HSE06@PBE predicts that monoclinic HfZrO4 (Pc) has a calculated largest eigenvalue gap in the neighborhood of the Fermi level of 6.004 eV and a calculated energy gap between occupied and unoccupied states of 6.004 eV.